Calculations on O2 on -4.8%-strained Re(0001) at an oxygen coverage of 3/4 ML with PET-MAD (a learned potential) yield a O2 dissociation barrier of 0.00 eV and a O2 dissociative adsorption energy of -6.97 eV.
Calculations on a Σ27(115) CSL boundary in cobalt with Si substituted for the tightly packed Co atom with DFT (r2SCAN) yield a segregation energy per defect of -0.273 eV and an excess volume of 0.736 Å.
Calculations on H3C–SiH3 bond insertion by GeH(CH3) with CCSD(T) at the basis limit yield an insertion barrier of 74.94 kJ/mol, a reaction energy of -147.58 kJ/mol and a singlet-triplet gap of the attacker of 122.48 kJ/mol.
With a tunnelling model on r2SCAN (VASP, relaxed), we obtain for the sulfur interstitial at site 1 (2 Ti and 3 Si neighbours) in an amorphous Ti0.50Si0.50 contact layer on silicon (sample 23) a log10 of the contact resistivity in Ω cm² of -9.21.